First-principles data

Ni(CH3CH(CH3)NC(CH3)NC(CH3)CH3)(iPr-amd) adsorbed on Ni-terminated δ-Ni2Si(100) (axes b < a < c), iPr-amd: N,N'-diisopropylacetamidinate / rev-vdW-DF2 (remark: this method missed its lab check; some starts fell apart, so it may be short-lived) / E_form using solid Ni and CH4, NH3 and H2 gases as references 11.31 eV
InGaZnO4 in the amorphous state, Zn atom (bonded to 4 O; 3.95 Å from the defect) at interstitial H (charge +1; as a hydroxyl; nearest metals Ga at 2.4 Å, Ga at 2.5 Å, In at 2.5 Å, In at 2.6 Å and Zn at 3.3 Å) / LAK on r2SCAN geometries (remark: such values missed their lab check; a learned potential made the glass) / C_Q(⁶⁷Zn) -13.0 MHz
(CH3)3CN adlayer on the Si-terminated TaSi2 (10-12) facet, periodic surface cell of 1.53 square nanometres / optB88-vdW//rev-vdW-DF2 (remark: not checked against measurements) / coverage-dependent average formation energy per adsorbate, θ = 0.7 nm⁻², relative to CH4, NH3 and H2 in the gas phase 1.44 eV / coverage-dependent average formation energy per adsorbate, θ = 1.3 nm⁻², relative to CH4, NH3 and H2 in the gas phase 1.46 eV / coverage-dependent average formation energy per adsorbate, θ = 2.0 nm⁻², relative to CH4, NH3 and H2 in the gas phase 1.51 eV / coverage-dependent average formation energy per adsorbate, θ = 2.6 nm⁻², relative to CH4, NH3 and H2 in the gas phase 1.57 eV / coverage-dependent average formation energy per adsorbate, θ = 3.3 nm⁻², relative to CH4, NH3 and H2 in the gas phase 1.79 eV / coverage-dependent average formation energy per adsorbate, θ = 3.9 nm⁻², relative to CH4, NH3 and H2 in the gas phase 2.05 eV
Mo (molybdenum) (space group Im-3m), Be substituting for Mo at the (112) coherent twin boundary / PBEsol on r2SCAN geometries (remark: not checked against measurements; the reference site may not be converged) / segregation energy at the site closest to the fault plane (negative = bound) 0.150 eV / segregation energy at the lowest-energy site near the fault (negative = bound) -0.149 eV
titanium aluminum nitride Ti2AlN (space group P63/mmc), vacancy-mediated migration of W, substituting for Al, as a complex with a vacant Al site / r²SCAN (remark: not checked against measurements) / solute–vacancy binding energy (positive = attractive) 0.05 eV
Gd-doped wurtzite AlN with Gd on 16.7% of cation sites, (0001)-oriented film at 0% epitaxial strain, biaxial, one Al40Gd8N48 special quasirandom structure, uniform switching through the hexagonal layered (h-BN-type) phase / r2SCAN+rVV10 (remark: this method missed its lab check; real films switch at far lower fields) / intrinsic coercive field from the maximum slope of the switching path, forward 36.2 MV/cm / E_c (intrinsic, max. path slope, backward) 35.4 MV/cm
bare cubic TaN(100), distorted, surface Ta atom (bonded to 5 N, and to N of the adsorbate; 0.4 Å below the adsorbate-free surface's top heavy atom; one of 2 alike) beside intact adsorbed HfCp(NMe2)3, coverage 0.65 per nm² / PBEsol ΔSCF on r2SCAN+rVV10 geometries (remark: its lab check passed, but had no case like this; the thin slab distorts; the surface is metastable, as it has a lower form; the slab is probably too thin, so it may be 0.4 eV off; a bond of the surface opens) / Ta 4f7/2 chemical shift referenced to the substrate's own Ta 4f7/2 line -0.24 eV
cubic indium oxide, F dopant on an O site adjacent to F at an interstitial site (F_O–F_i), charge 0, atom: In with 5 O at 2.14 to 2.25 Å and 2 F at 2.17 to 2.20 Å, 2.2 Å from the defect / r2SCAN ΔSCF (remark: such values missed their lab check, which had only other elements) / In 3d BE shift referenced to the same crystallographic site in the pristine host 0.14 eV / In 3d binding energy minus its site-averaged value in the defect-free lattice 0.15 eV / initial-state In 3d binding-energy shift with respect to the corresponding site in the pristine crystal 0.04 eV / screening contribution to the In 3d binding-energy shift with respect to the corresponding site in the pristine crystal 0.10 eV
corundum (alumina), Ge dopant on an Al site (GeAl), charge state 0, total spin 1/2, approximate point group C3 / r2SCAN on HSE06 geometries (remark: this charge is never the stable one) / total aluminum spin population 0.01 electrons / total germanium spin population 0.39 electrons / total oxygen spin population 0.59 electrons
gas-phase proton-transfer reaction PtCl2(CO)2 + HI → PtClI(CO)2 + HCl / transition-state theory with Eckart tunneling on ωB97M-V//ωB97X-D3(BJ) (remark: this method missed its lab check on rates) / log₁₀ reaction probability per collision (100 °C, high-pressure limit) -12.0 / log₁₀ reaction probability per collision (200 °C, high-pressure limit) -10.3 / log₁₀ reaction probability per collision (300 °C, high-pressure limit) -9.1 / log₁₀ reaction probability per collision (400 °C, high-pressure limit) -8.3
4H-silicon carbide, Cr dopant on a Si site (CrSi), k configuration on the Si sublattice, M(q = 0) = 2 μ_B, M(q = -1) = 3 μ_B / r²SCAN / mass-weighted displacement ΔQ between charge states 0 and -1 0.68 amu^½ Å / ΔR_max between charge states 0 and -1 0.09 Å
0.25 ML O(hcp)/Ru(0001)-(2×2), F atom (bonded to C; one of 3 alike) of intact adsorbed CF3COOH, 0.99 nm⁻² coverage / r2SCAN on r2SCAN+rVV10 geometries / net Bader charge of the fluorine atom in the ground state -0.65 e
RuH(PF3)4(ads) → RuH(PF3)3(ads) + PF3(ads) on RuAl(100) with Al termination / r2SCAN+rVV10//rev-vdW-DF2 (remark: the same calculation in rev-vdW-DF2 missed its lab check) / energy barrier for the surface reaction from the adsorbed initial state 1.16 eV
monoclinic zirconia, La dopant on a Zr site (LaZr), charge +1, spin 1, about C1 symmetry, nucleus: Zr with 7 O at 2.05 to 2.21 Å, 2.05 Å from the atom with the most spin / HSE06 (remark: a lower, rearranged state exists; the isotropic part is numerically unsure by about 3 MHz; the isotropic part lacks core polarization) / a_iso(⁹¹Zr) 6.89 MHz
fluorinated (0001) surface of wurtzite ZnO (initial bridging F coverage 5.6 nm⁻²) at an adsorbed HF coverage of 0.9 nm⁻², in-plane supercell area: 1.08 nm2 / r2SCAN+rVV10 (remark: a rebuilt layer, which a real surface needn't reach; the polar slab has an unscreened field) / mean net Bader charge before modification, lifted surface O atoms bonded to 1 added H atoms -1.26 e / average Bader charge after modification on lifted surface O bonded to 1 added H -1.23 e / initial mean length of the O–Zn back bonds that survive modification, for surface O that ends up lifted and bonded to 1 added H 1.993 Å / average length of the intact O–Zn back bonds after surface modification (lifted surface O bonded to 1 added H) 2.052 Å
AlN (aluminum nitride), missing Al atom adjacent to H at an interstitial site (v_Al–H_i), charge 0, Cs symmetry, local vibrational mode: the 3rd highest of 3, a bend or wag of H across its bond to N / r²SCAN (remark: the ground state's spin is unsure) / harmonic vibrational frequency 962 cm⁻¹ / harmonic vibrational frequency with one ¹⁴N atom 1.03 Å from the defect's H replaced by ¹⁵N 958 cm⁻¹
EtSH adsorbed on amorphous SiO2 with 4.1 Si-CH3 per nm², adsorbed as the whole molecule, 0.69 per square nanometre / r2SCAN+rVV10 (remark: one small patch, and a learned potential made the glass) / substrate deformation energy E_def,sub 0.01 eV / deformation energy of the adsorbate 0.03 eV / interaction energy (E_int) of the distorted fragments, adsorbate and surface -0.55 eV / dispersion component of the adsorption energy from the nonlocal correlation functional -0.31 eV
N at the coincidence interface of Ir(111) with O-terminated α-quartz SiO2(0001), one solute atom per 0.83 nm², matched at 13:4 surface cells, rotated by 13.9°, SiO2 strained by -0.4% and -0.4% / RPBE (remark: the same calculation in r2SCAN missed its lab check; an idealized interface, with no sites tried inside the SiO2; the partner has distorted; the fracture surfaces are metastable; the bare oxygen-rich face may have a lower form) / Rice-Wang ΔW_sep per solute, solute retained on the cleaved Ir surface (< 0 embrittling) -1.24 eV
Si(GeH3)2(OH)-H + OH⁻ (aqueous Si-H cleavage, SiGe cluster model), 3 additional explicit water molecules, 1 M etchant, associative mechanism / r2SCAN-D4/SMD//B3LYP-D4 (remark: this method missed its lab check; in ωB97M-V/SMD it lies below a neighboring minimum, so is no barrier from that side) / ΔG‡ for H transfer via TS3 measured from the separated reactants at 25 °C 6.8 kJ mol⁻¹
atomic nitrogen adsorbate on unpassivated NiAl(110), adsorbate density 1.08 nm^-2 / vdW-DF2 (remark: the same calculation in r2SCAN+rVV10 missed its lab check; a bond of the surface opens) / adsorption energy (negative if bound) -5.19 eV / adsorption energy using one-half the total energy of free N2 as the zero -0.07 eV
gas-phase dissociative electron attachment e⁻ + InMeI → InMe + I⁻ / r2SCAN-D4//ωB97X-D3(BJ) (remark: not checked against measurements) / minimum energy thermochemically required for the reaction at 0 K -1.12 eV
the gas-phase reaction InH2(CF3) → InH + CHF3 / ωB97M(2)//PBE0-D3(BJ) (remark: not checked against measurements) / ΔH_298K for the reaction -32.8 kJ mol⁻¹
first transition state in the aqueous oxidation of the Si-H bond of Si(OSiH3)(SiH3)(OH)-H (a cluster model of silicon with oxygen) by peracetic acid, 3 further explicit waters, etchant at 1 mol/L, multistep oxidation; at this point: Si-O forms and 2 H transfers / B3LYP-D4/C-PCM / interatomic distance r(Si-H) for the bond to the departing group 1.489 Å / imaginary frequency (absolute value) 519 cm⁻¹ / r(Si–O, forming) 1.957 Å / angle θ between the incipient bond and the bond to the leaving group (LG) 77 deg
Si on C's site near the interface of SiO2 on the polar faces of 4H-SiC, 0.4 Å into the 4H-SiC from interface 2, the C face, (000-1), of 4H-SiC against SiO2, at a site bonded to 4 Si / HISS (remark: one site in one model; includes a wider rearrangement of the stack; not converged with the cell's size; the same calculation in HSE06 missed its lab check) / effective correlation energy U (negative for negative-U behavior), charge state -1 -1.83 eV
5-layer stack of BN in Ab Ca Ab Ba Ab stacking, site letters run upward through the stack, cations lowercase and anions uppercase / optB86b-vdW (remark: not checked against measurements) / E_v vs. top-surface vacuum level -5.911 eV / conduction band edge with respect to the vacuum level above the slab -1.751 eV
orthorhombic Hf0.5Zr0.5O2 between W(001) electrodes with 6.0 more O per nm², O atom (bonded to 2 Hf at 2.06 to 2.18 Å and 1 W at 2.09 Å; 2.0 Å from the defect's centre; 2.1 Å into the orthorhombic Hf0.5Zr0.5O2 from the electrode's outer plane that the polarization points away from) at an O vacancy (3.9 Å into the orthorhombic Hf0.5Zr0.5O2 from the electrode's outer plane that the polarization points away from) in a stack / PBEsol ΔSCF on r2SCAN geometries (remark: atoms' shifts narrowly missed their lab check; one small model of the interface; the stack has a lower, rebuilt form; includes a wider rearrangement of the stack; the oxide's binding energies are probably too high) / O 1s XPS peak position in binding energy (E_F = 0, calibrated to one measured peak) 530.24 eV
amorphous In-Ga-O with In:Ga = 1:1, O atom (bonded to 2 In and 1 Ga at 1.83 to 2.25 Å), pristine structure from quench run 3 / r2SCAN with semicore states (remark: such values missed their lab check; a learned potential made the glass) / C_Q (e²qQ/h) of ¹⁷O 4.68 MHz
gaseous MnCp(CO)2(py), py: pyridine / PBE0-D3(BJ) / μ 5.73 D / orbital energy of the HOMO -5.56 eV / calculated HOMO-LUMO energy gap 3.91 eV / zero-point energy (ZPE) 510.8 kJ mol⁻¹ / standard molar entropy at 298 K 490 J/(mol K) / harmonic frequency of the mode with the highest IR intensity 1997 cm⁻¹
CO over fluorinated m-HfO2(001) (7.6 F_br per nm²), adsorbed as the whole molecule, 0.95 per square nanometre / RPBE-D3//r2SCAN+rVV10 (remark: not checked against measurements; one of several forms of this termination; the surface is metastable, as it has a lower form) / adsorption energy (negative if bound) -0.42 eV
I2 on Si-terminated hexagonal MoSi2(10-11) / RPBE//rev-vdW-DF2 (remark: the same calculation in rev-vdW-DF2 missed its lab check on binding energies; some starts fell apart, so it may be short-lived) / harmonic free energy of adsorption at 10 Pa and 200 °C 0.83 eV / harmonic free energy of adsorption at 10 Pa and 300 °C 1.06 eV / harmonic free energy of adsorption at 10 Pa and 400 °C 1.29 eV
Co(PF3)2 adsorbed on the Al/Co termination of CoAl(110) / optB88-vdW//rev-vdW-DF2 (remark: the same calculation in rev-vdW-DF2 missed its lab check) / E_form using solid Co and HF, PH3 and H2 gases as references -4.99 eV
the third transition state in the aqueous cleavage of the Si-O bond of Si(CH2SiH3)(OH)2-OSiH3 (a cluster model of a low-k film or a silane's monolayer) by HF2⁻, 3 further explicit waters, etchant at 1 mol/L, associative path; at this point: Si-O breaks and H transfer / ωB97M-V/SMD//B3LYP-D4 / WBI(Si–O_leaving) 0.18 / q_IAO(central Si) 1.85 e / IAO-derived partial atomic charge on the O being displaced -0.90 e